Simulation summary

MoReS4 in Cm was studied in r2SCAN+D3(BJ), where its mean S-site bond distance (CN = 3) equals 2.401 Å.